Calculated properties

## thermal ALD Ru on Ru(0001), pulse sequence [RuCl2(CO)3]2 → HCHO, doses: 10 Pa for 2 s then 100 Pa for 10 s, with 5 s purges
a mean-field microkinetic model on RPBE//rev-vdW-DF2 (worse than guessing on published processes) results
remark: this model missed its lab check; the model has no sink for the precursor's carbon, so any that stays limits growth; no growth of Ru; that may be false, as this functional puts deposition too far uphill
net Ru growth per cycle (100 °C): 0.00 atoms/nm²
net Ru growth per cycle (200 °C): 0.13 atoms/nm²

## thermal ALD of RuSi on Ru/Si-terminated CsCl-type RuSi(110) from Ru(acac)2(CO)2, then Si2H6, doses: 10 Pa for 2 s then 100 Pa for 10 s, with 5 s purges, acac: acetylacetonate
a mean-field microkinetic model on rev-vdW-DF2 (worse than guessing on published processes) results
remark: this model missed its lab check; the model has no sink for the precursor's carbon, so any that stays limits growth; saturation is unsure, as dense layers rebuild the surface; no growth of RuSi, with solid SiO2 favoured; that may be false, as this functional puts deposition too far uphill
net Ru growth per cycle (100 °C): 0.00 atoms/nm²
net Si growth per cycle (100 °C): 0.00 atoms/nm²
net Ru growth per cycle (200 °C): 0.00 atoms/nm²
net Si growth per cycle (200 °C): 0.00 atoms/nm²
net Ru growth per cycle (300 °C): 0.00 atoms/nm²
net Si growth per cycle (300 °C): 0.00 atoms/nm²